DFT results

compound & symmetry & case & method & remark & result & measured \\
\hline
C6H16I2N2Pd & C2/c, monoclinic & 1 GPa & rVV10 & doubtful & direction-averaged hole mass m_h (harmonic mean) 1.969 m₀ & - \\
CuAlS2 & Cm, monoclinic & - & r2SCAN & - & density 3.473 g/cm^3; average nearest-neighbor distance 2.226 angstrom & CuAlS2 (chalcopyrite, I-42d): density 3.47 g/cm³ \\
RbCsAg2Te2 & P-3m1 & - & PET-MAD-S 1.6 (machine-learned potential) & - & incompressibility 26 GPa & - \\
SiPH6F & R3m, rhombohedral & - & HSE06+D3 & - & density 1.086 g/cm^3; average nearest-neighbor distance 1.482 angstrom; lattice constant a 5.114 angstrom; cell length c 17.03 angstrom; mean distance d_avg of the 3 nearest atoms from the P site 1.457 angstrom & - \\